First-principles data

α-Y2NCl3, point defect Br_Cl (3-fold site), substituted fraction x = 1/12
functional: r2SCAN+D3(BJ)-ATM
substitution energy E_sub: 0.6 eV

rhombohedral barium bismuth oxide in R-3, point defect Hf_Ba, substituted fraction x = 1/8
functional: r²SCAN
remark: doubtful
substitution energy E_sub: -1.5 eV

InCuY in P31m, point defect Zn_Cu (next to 3 In and 6 Y), substituted fraction x = 1/9
functional: r²SCAN
substitution energy E_sub: -0.1 eV

ZnMgSSe in Cm, point defect Li_Zn (next to 1 S and 3 Se), substituted fraction x = 1/8
functional: AM05
remark: doubtful: it includes the strain energy of another functional's geometry
substitution energy E_sub: 0.5 eV